DFT results

With r2SCAN, we obtain for Ra2BaSr3Se6 in Cm (remark: doubtful) an electron effective mass of 0.42 mₑ. With LDA, we obtain for trigonal Al3As2Sb in No. 156 an electron effective mass of 0.32 mₑ. Calculations on monoclinic MgCu2Ga2S5 in No. 8 with r2SCAN yield an electron effective mass of 0.21 mₑ. Calculations on rhombohedral AgBC4PN3 in No. 160 with PBEsol+D3(BJ) (remark: doubtful) yield an electron effective mass of 3.30 mₑ. Calculations on rhombohedral Pb5SSe3Te in No. 160 with HSE06 (remark: doubtful) yield an electron effective mass of 0.15 mₑ. Calculations on hexagonal KGeAs in No. 186 with r2SCAN yield an electron effective mass of 0.11 mₑ. Calculations on monoclinic Ba4AsSe2I in No. 10 with GLLB-SC (remark: doubtful) yield an electron effective mass of 0.43 mₑ. With rev-vdW-DF2, we obtain for orthorhombic Na2AgBi in No. 63 an electron effective mass of 0.14 mₑ. With PBEsol+U, we obtain for cubic Ba2HfMnO6 in No. 225 (remark: not the ground state; doubtful) an electron effective mass of 0.56 mₑ. With HSE06, we obtain for tetragonal Li2InGaSe4 in No. 82 an electron effective mass of 0.25 mₑ. With LDA, we obtain for trigonal Rb2AgIrCl6 in No. 164 an electron effective mass of 1.26 mₑ. With r2SCAN, we obtain for tetragonal CaZnTa2N2O4 in No. 121 an electron effective mass of 0.49 mₑ. With LDA, we obtain for monoclinic Mg2Zn2CdO5 in No. 8 an electron effective mass of 0.20 mₑ. Calculations on orthorhombic Ag2CdSiS2Se2 in No. 42 with r2SCAN yield an electron effective mass of 0.16 mₑ. Calculations on orthorhombic Al5Sb3Se3 in No. 25 with r2SCAN yield an electron effective mass of 0.25 mₑ. With optB88-vdW, we obtain for tetragonal BeZnSi2As4 in No. 82 (remark: doubtful) an electron effective mass of 0.33 mₑ.